First-principles data

With DFT-PBE, we obtain for NiPS (P213) a mass density of 4.73 g cm⁻³, an energy relative to the most stable decomposition products of 17 meV atom⁻¹, a cohesive energy Ec of 4.14 eV/atom and a total DOS at the Fermi energy of 0.58 per eV per atom.
With DFT-r2SCAN, we obtain for cesium tin fluoride (Pm-3m, cubic) a mass density of 4.83 g cm⁻³, an energy relative to the most stable decomposition products of 136 meV atom⁻¹ and a cohesive energy Ec of 3.89 eV/atom.
Calculations on the sodium niobium telluride NaNbTe2 (P63/mmc, hexagonal) with r2SCAN+rVV10 yield a mass density of 6.15 g cm⁻³, an energy relative to the most stable decomposition products of -1 meV atom⁻¹ and a cohesive energy Ec of 3.99 eV/atom.
With DFT-r2SCAN, we obtain for B2 GdCu a mass density of 8.63 g cm⁻³, an energy relative to the most stable decomposition products of 13 meV atom⁻¹, a cohesive energy Ec of 4.12 eV/atom and a total DOS at the Fermi energy of 0.51 per eV per atom.
Calculations on BaNiSn intermetallic (Pnma, orthorhombic) with DFT-r2SCAN yield a mass density of 6.95 g cm⁻³, an energy relative to the most stable decomposition products of 233 meV atom⁻¹, a cohesive energy Ec of 3.65 eV/atom and a total DOS at the Fermi energy of 0.51 per eV per atom.
With DFT-PBEsol, we obtain for CsCl-type MgRh (Pm-3m, cubic) a mass density of 7.21 g cm⁻³ and a total DOS at the Fermi energy of 0.57 per eV per atom.
With r2SCAN+rVV10, we obtain for Zr2WPd intermetallic (Fm-3m, cubic) (ISPIN = 1) a mass density of 10.76 g cm⁻³, a cohesive energy Ec of 6.41 eV/atom and a total DOS at the Fermi energy of 0.433 per eV per atom.
Calculations on NaBaThF7 (P21/m) with DFT-r2SCAN yield a mass density of 5.73 g cm⁻³, an energy relative to the most stable decomposition products of 26 meV atom⁻¹ and a cohesive energy Ec of 5.60 eV/atom.
With optB86b-vdW, we obtain for GaAlPS (P-3m1, trigonal) a mass density of 3.12 g cm⁻³ and an energy relative to the most stable decomposition products of 40 meV atom⁻¹.
With DFT-r2SCAN, we obtain for YAgTe2 (P212121) a mass density of 6.24 g cm⁻³, an energy relative to the most stable decomposition products of 13 meV atom⁻¹ and a cohesive energy Ec of 3.97 eV/atom. In experiments on YAgTe2 (trigonal, CuScS2 type, P3m1), the density is 6.6 g/cm³ (X-ray).
Calculations on PbZrO3 (R3c) with DFT-r2SCAN yield a mass density of 7.89 g cm⁻³, an energy relative to the most stable decomposition products of 33 meV atom⁻¹ and a cohesive energy Ec of 6.12 eV/atom. As measured, PbZrO3 (Pbam) has a density of 8.3 g/cm³.
Calculations on the calcium lanthanum silicide CaLaSi2 (Amm2, orthorhombic) with DFT-r2SCAN yield a mass density of 3.95 g cm⁻³, an energy relative to the most stable decomposition products of 26 meV atom⁻¹, a cohesive energy Ec of 4.54 eV/atom and a total DOS at the Fermi energy of 0.65 per eV per atom.
With DFT-r2SCAN, we obtain for the lead tantalum sulfide PbTaS2 (P63/mmc, hexagonal) a mass density of 8.58 g cm⁻³, an energy relative to the most stable decomposition products of -19 meV atom⁻¹, a cohesive energy Ec of 5.18 eV/atom and a total DOS at the Fermi energy of 0.30 per eV per atom.
Calculations on K2Li5Pt10 intermetallic (Amm2, orthorhombic) with DFT-PBE yield a mass density of 10.71 g cm⁻³, an energy relative to the most stable decomposition products of -49 meV atom⁻¹, a cohesive energy Ec of 4.32 eV/atom and a total DOS at the Fermi energy of 0.29 per eV per atom.
With DFT-r2SCAN, we obtain for the strontium palladium arsenide Sr3Pd2As2 (C2/m, monoclinic) a mass density of 4.85 g cm⁻³, a cohesive energy Ec of 3.62 eV/atom and a total DOS at the Fermi energy of 0.27 per eV per atom.
Calculations on the rubidium lutetium sulfide RbLuS2 (R-3m, rhombohedral) with r2SCAN+rVV10 yield a mass density of 5.25 g cm⁻³, an energy relative to the most stable decomposition products of -209 meV atom⁻¹ and a cohesive energy Ec of 5.02 eV/atom.
Calculations on the thallium cobalt sulfide TlCoS2 (R-3m, rhombohedral) with r2SCAN+rVV10 yield a mass density of 7.41 g cm⁻³, an energy relative to the most stable decomposition products of 69 meV atom⁻¹, a cohesive energy Ec of 3.80 eV/atom and a total DOS at the Fermi energy of 0.39 per eV per atom.
Calculations on CaScAg2 (Fm-3m) with DFT-PBE yield a mass density of 5.53 g cm⁻³, an energy relative to the most stable decomposition products of 77 meV atom⁻¹, a cohesive energy Ec of 3.01 eV/atom and a total DOS at the Fermi energy of 0.89 per eV per atom.
Calculations on ZrIr3Pt2Al2 (P4/mmm) with DFT-r2SCAN yield a mass density of 15.64 g cm⁻³, an energy relative to the most stable decomposition products of 22 meV atom⁻¹, a cohesive energy Ec of 6.70 eV/atom and a total DOS at the Fermi energy of 0.37 per eV per atom.
Calculations on Cd2Ge5Se12 (I-4) with r2SCAN+rVV10 yield a mass density of 4.92 g cm⁻³, an energy relative to the most stable decomposition products of 10 meV atom⁻¹ and a cohesive energy Ec of 3.30 eV/atom.
Calculations on uranium peroxide (I4/mmm, tetragonal) with r2SCAN+rVV10 yield a mass density of 7.40 g cm⁻³, an energy relative to the most stable decomposition products of 697 meV atom⁻¹ and a cohesive energy Ec of 5.39 eV/atom.
Calculations on alpha-lithium gallium oxide (R-3m, rhombohedral) with r2SCAN+rVV10 yield a mass density of 5.18 g cm⁻³, an energy relative to the most stable decomposition products of 18 meV atom⁻¹ and a cohesive energy Ec of 4.82 eV/atom. As measured, LiGaO2 (orthorhombic, class 2mm, Pna21) has a density of 4.19 g/cm³.
Calculations on Ag2Si2O5 (Ccc2) with DFT-r2SCAN yield a mass density of 4.48 g cm⁻³, an energy relative to the most stable decomposition products of 68 meV atom⁻¹ and a cohesive energy Ec of 5.25 eV/atom.
Calculations on Ta3BSb (Cmcm, orthorhombic) (ISPIN = 1) with r2SCAN+rVV10 yield a mass density of 13.34 g cm⁻³, a cohesive energy Ec of 7.21 eV/atom and a total DOS at the Fermi energy of 0.319 per eV per atom.
Calculations on the barium strontium silver silicide BaSrAgSi (Pmmn, orthorhombic) with DFT-PBE yield a mass density of 4.55 g cm⁻³, an energy relative to the most stable decomposition products of 94 meV atom⁻¹, a cohesive energy Ec of 2.94 eV/atom and a total DOS at the Fermi energy of 0.71 per eV per atom.
Calculations on rutile-type zirconium oxide with r2SCAN+rVV10 yield a mass density of 5.33 g cm⁻³ and a cohesive energy Ec of 7.62 eV/atom. Measurements on ZrO2 (monoclinic, P21/c) find a cohesive energy of 7.63 eV per atom (atomization enthalpy at 298 K, thermochemical cycle). Measurements on ZrO2 (α, P21/c) find a density of 5.68 g/cm³.
Calculations on the thallium lead chloride TlPb2Cl7 (P21/m, monoclinic) with r2SCAN+rVV10 yield a mass density of 5.21 g cm⁻³, an energy relative to the most stable decomposition products of 40 meV atom⁻¹ and a cohesive energy Ec of 2.99 eV/atom.
Calculations on ScHfNi2Pb2 (P-4m2) with DFT-r2SCAN yield a mass density of 10.56 g cm⁻³, an energy relative to the most stable decomposition products of 15 meV atom⁻¹, a cohesive energy Ec of 4.65 eV/atom and a total DOS at the Fermi energy of 0.64 per eV per atom.
With DFT-r2SCAN, we obtain for trirutile Al2TeO6 a mass density of 5.32 g cm⁻³, an energy relative to the most stable decomposition products of -128 meV atom⁻¹ and a cohesive energy Ec of 5.32 eV/atom.
With DFT-r2SCAN, we obtain for CdSb2O4 (C2/m, monoclinic) a mass density of 6.00 g cm⁻³, an energy relative to the most stable decomposition products of 3 meV atom⁻¹ and a cohesive energy Ec of 3.88 eV/atom.
With DFT-r2SCAN, we obtain for NaCuNb2S4 (R-3m) a mass density of 4.63 g cm⁻³ and a cohesive energy Ec of 4.88 eV/atom.
With DFT-r2SCAN, we obtain for the hafnium zirconium germanide HfZrGe2 (Amm2, orthorhombic) a mass density of 9.35 g cm⁻³, an energy relative to the most stable decomposition products of 32 meV atom⁻¹, a cohesive energy Ec of 5.74 eV/atom and a total DOS at the Fermi energy of 0.30 per eV per atom.